formula & symmetry & method & min. optical phonon freq. at Γ (imag. as negative) [cm-1] \\
\hline
AgTl5 & P4/mmm & PET-OMAD-S (machine-learned potential) & 20.47 \\
Au6Ni5 & Immm, no. 71 & MACE-MPA-0 (machine-learned potential) & 41.87 \\
Ru2MoAl7Co & Cm & PET-OMat-S (machine-learned potential) & 75.64 \\
Ag2HfCl6 & R-3 & PET-MAD-S 1.6+D3(BJ) (machine-learned potential) & 40.59 \\